Simulation summary

We ran linear response in r²SCAN on TbPdCu4 (P-6m2) (spin-orbit: if heavy) and found that its r2SCAN electron-phonon coupling constant λ including any spin-orbit correction is 0.31.